First-principles data

compound & space group & case & method & result \\
\hline
lithium strontium nitride (Li$_4$SrN$_2$) & I4$_1$/amd, #141 & temperature: 600, bands: hse06, doping: 20 & Boltzmann transport with scattering in proportion to the density of states (r2SCAN's bands fitted to HSE06's, with spin-orbit coupling) & Seebeck coefficient α with DOS-proportional scattering at an n-type carrier density of 10²⁰ cm⁻³ and 600 K -49 μV K⁻¹; Seebeck coefficient α at 600 K for 10²⁰ cm⁻³ hole doping with relaxation time τ ∝ 1/DOS 327 μV K⁻¹ \\
barium palladium arsenide (BaPd$_4$As$_4$) & I4/m, #87 & - & r2SCAN meta-GGA & density 7.11 g/cm3; formation energy with respect to competing phases 154 meV/atom; E$_{coh}$ 3.83 eV atom⁻¹; DOS at the Fermi level 0.62 per eV per atom \\
ClHO$_3$Pb$_3$ & Pmc2$_1$, #26 & - & r2SCAN+rVV10 & enthalpy of formation -1.3 eV atom⁻¹ \\
KNa2Bi & Fm-3m & - & r2SCAN+rVV10 & net spin moment 0.0 μ_B/atom \\